DFT (r2SCAN) run on LiScAs2O7 in C2 finished: electron density-of-states effective mass = 0.62 mₑ, NC (300 K) = 1.2e+19 cm⁻³, energy of the next conduction band above the lowest one = 1.23 eV, valence-band hole effective mass = 3.8 mₑ, m*_DOS,h = 4.6 mₑ, effective density of states in the valence band at 300 K = 2.5e+20 cm⁻³
DFT (r2SCAN) run on WFeSi in F-43m finished: electron density-of-states effective mass = 0.35 mₑ, NC (300 K) = 5.1e+18 cm⁻³, energy of the next conduction band above the lowest one = 1.42 eV, valence-band hole effective mass = 0.93 mₑ, m*_DOS,h = 4.1 mₑ, effective density of states in the valence band at 300 K = 2.1e+20 cm⁻³
r2SCAN+U run on CsCe2Br6 in P-31m, no. 162 finished: electron density-of-states effective mass = 5.9 mₑ, NC (300 K) = 3.6e+20 cm⁻³, spacing of the two lowest conduction bands in the spin channel of the CBM = 0.36 eV, energy separation to the opposite-spin conduction band minimum = 0.71 eV, m*_DOS,h = 15 mₑ, effective density of states in the valence band at 300 K = 1.4e+21 cm⁻³
r2SCAN+rVV10 run on HfW2O8 in P-3m1, no. 164 finished: electron density-of-states effective mass = 1.9 mₑ, NC (300 K) = 6.5e+19 cm⁻³, energy of the next conduction band above the lowest one = 0.00 eV, valence-band hole effective mass = 4.2 mₑ, m*_DOS,h = 13 mₑ, effective density of states in the valence band at 300 K = 1.2e+21 cm⁻³
r2SCAN+rVV10 run on SbXe2F9 in Cc finished: electron density-of-states effective mass = 2.2 mₑ, NC (300 K) = 8e+19 cm⁻³, energy of the next conduction band above the lowest one = 0.19 eV, valence-band hole effective mass = 29 mₑ, m*_DOS,h = 23 mₑ, effective density of states in the valence band at 300 K = 2.7e+21 cm⁻³
r2SCAN+rVV10 run on (C6H10O4N2)Cl2 in P-1 finished: electron density-of-states effective mass = 3.5 mₑ, NC (300 K) = 1.6e+20 cm⁻³, energy of the next conduction band above the lowest one = 1.06 eV, valence-band hole effective mass = 12 mₑ, m*_DOS,h = 11 mₑ, effective density of states in the valence band at 300 K = 9.4e+20 cm⁻³
r2SCAN+rVV10 run on Ta3TeBr4Cl3 in P3m1, no. 156 finished: electron density-of-states effective mass = 4.7 mₑ, NC (300 K) = 2.5e+20 cm⁻³, energy of the next conduction band above the lowest one = 0.93 eV, valence-band hole effective mass = 9.0 mₑ, m*_DOS,h = 10 mₑ, effective density of states in the valence band at 300 K = 8.3e+20 cm⁻³
DFT (r2SCAN) run on SmYO2S in P3m1 finished: electron density-of-states effective mass = 1.1 mₑ, NC (300 K) = 2.8e+19 cm⁻³, energy of the next conduction band above the lowest one = 2.16 eV, valence-band hole effective mass = 1.2 mₑ, m*_DOS,h = 3.0 mₑ, effective density of states in the valence band at 300 K = 1.3e+20 cm⁻³